scandium oxide (Sc₂O₃) in R-3c, No. 167, pressure: 6 GPa | DFT-PBEsol | lowest optical phonon at the zone centre (negative if imaginary) 215.0 cm⁻¹ | mean electronic relative permittivity 4.832 | long-wavelength refractive index (mean over directions) 2.198 | birefringence (extraordinary less ordinary index) -0.090 [observed: Sc2O3 (Ia-3) at ambient pressure: electronic permittivity 3.96 (square of refractive index), refractive index 1.994 (at 589 nm)]
In₃GaPSb₃ in Pmm2, No. 25, (001) plane strained biaxially by +2.25% | MACE-MPA-0 (machine-learned potential) | lowest optical phonon at the zone centre (negative if imaginary) 43.87 cm⁻¹
InBN2 in P-6m2 | rev-vdW-DF2 | lowest optical phonon at the zone centre (negative if imaginary) -280.3 cm⁻¹
L12 Mg₃Sn | DFT-PBEsol | lowest optical phonon at the zone centre (negative if imaginary) 127.0 cm⁻¹